First-principles data

* Rh₂CoGa in P4/mmm, #123: DFT-r2SCAN 4d-projected electron count per Rh site in the occupied bands 8.4, centroid of the occupied Rh 4d PDOS (E_F = 0) -2.97 eV, 3d-projected electron count per Co site in the occupied bands 7.5, centroid of the occupied Co 3d PDOS (E_F = 0) -3.42 eV, 4s-projected electron count per Ga site in the occupied bands 1.1, centroid of the occupied Ga 4s PDOS (E_F = 0) -7.83 eV
* Y4N3 in R-3m: r²SCAN+rVV10 4d-projected electron count per Y site in the occupied bands 1.6, centroid of the occupied Y 4d PDOS (E_F = 0) -2.99 eV, 2p-projected electron count per N site in the occupied bands 4.1, centroid of the occupied N 2p PDOS (E_F = 0) -3.72 eV
* CoSeO₃·H₂O in P2₁/c, #14: r²SCAN+U+rVV10 2p-projected electron count per O site in the occupied bands 5.0, mean energy of the filled oxygen 2p states measured from the valence band edge -3.73 eV
* Sc12Ni6Au in Im-3: DFT-r2SCAN 3d-projected electron count per Sc site in the occupied bands 1.9, centroid of the occupied Sc 3d PDOS (E_F = 0) -1.45 eV, 3d-projected electron count per Ni site in the occupied bands 8.9, centroid of the occupied Ni 3d PDOS (E_F = 0) -2.23 eV, 5d-projected electron count per Au site in the occupied bands 9.5, centroid of the occupied Au 5d PDOS (E_F = 0) -4.79 eV
* SrCuGa in P2₁3, #198: DFT-r2SCAN 3d-projected electron count per Cu site in the occupied bands 9.7, centroid of the occupied Cu 3d PDOS (E_F = 0) -3.33 eV, 4s-projected electron count per Ga site in the occupied bands 1.5, centroid of the occupied Ga 4s PDOS (E_F = 0) -6.23 eV, 4p-projected electron count per Ga site in the occupied bands 3.0, centroid of the occupied Ga 4p PDOS (E_F = 0) -1.99 eV
* CaAuZn2Ga in Imm2: DFT-r2SCAN 4p-projected electron count per Ga site in the occupied bands 3.1, centroid of the occupied Ga 4p PDOS (E_F = 0) -2.95 eV
* Ce₂Ac₂O₇ in Fd3̄m, #227: DFT-r2SCAN 5d-projected electron count per Ce site in the occupied bands 1.4, mean energy of the filled cerium 5d states measured from the valence band edge -2.12 eV, 4f-projected electron count per Ce site in the occupied bands 0.9, mean energy of the filled cerium 4f states measured from the valence band edge -0.74 eV, 6d-projected electron count per Ac site in the occupied bands 1.0, mean energy of the filled actinium 6d states measured from the valence band edge -1.75 eV
* Hf₂Fe₂Ir₂ZnAl in P4̄m2, #115: DFT-r2SCAN 5d-projected electron count per Hf site in the occupied bands 3.2, centroid of the occupied Hf 5d PDOS (E_F = 0) -2.98 eV, 3d-projected electron count per Fe site in the occupied bands 6.8, centroid of the occupied Fe 3d PDOS (E_F = 0) -2.20 eV, 5d-projected electron count per Ir site in the occupied bands 8.1, centroid of the occupied Ir 5d PDOS (E_F = 0) -3.22 eV
* KNaReH₉ in Pnma, #62: DFT-r2SCAN 3p-projected electron count per K site in the occupied bands 6.0, mean energy of the filled potassium 3p states measured from the valence band edge -11.10 eV, 5d-projected electron count per Re site in the occupied bands 6.1, mean energy of the filled rhenium 5d states measured from the valence band edge -1.16 eV, 1s-projected electron count per H site in the occupied bands 1.2, mean energy of the filled hydrogen 1s states measured from the valence band edge -1.18 eV
* U₂Ru₃Si₅ in C2/c, #15: DFT-r2SCAN 6d-projected electron count per U site in the occupied bands 2.9, centroid of the occupied U 6d PDOS (E_F = 0) -3.31 eV, 5f-projected electron count per U site in the occupied bands 2.9, centroid of the occupied U 5f PDOS (E_F = 0) -0.72 eV, 4d-projected electron count per Ru site in the occupied bands 7.4, centroid of the occupied Ru 4d PDOS (E_F = 0) -2.88 eV
* Cu₅Sn₄ in P2₁/c, #14: DFT-r2SCAN 3d-projected electron count per Cu site in the occupied bands 9.7, centroid of the occupied Cu 3d PDOS (E_F = 0) -3.62 eV, 5s-projected electron count per Sn site in the occupied bands 1.6, centroid of the occupied Sn 5s PDOS (E_F = 0) -7.43 eV, 5p-projected electron count per Sn site in the occupied bands 2.9, centroid of the occupied Sn 5p PDOS (E_F = 0) -3.60 eV
* VCuSn₂ in P4/nmm, #129: DFT-r2SCAN 3d-projected electron count per V site in the occupied bands 4.0, centroid of the occupied V 3d PDOS (E_F = 0) -1.35 eV, 3d-projected electron count per Cu site in the occupied bands 9.7, centroid of the occupied Cu 3d PDOS (E_F = 0) -3.39 eV, 5s-projected electron count per Sn site in the occupied bands 1.5, centroid of the occupied Sn 5s PDOS (E_F = 0) -7.62 eV